4H-SiC (space group P63mc), Ga on Si's site next to Mg on Si's site, 4H polytype, charge -1, Cs symmetry by DFT (r2SCAN) (remark: the ground state's spin is unsure) → mean distance from Mg to 4 C neighbours (for the defect's Mg) 2.097 Å, net spin moment 2 μB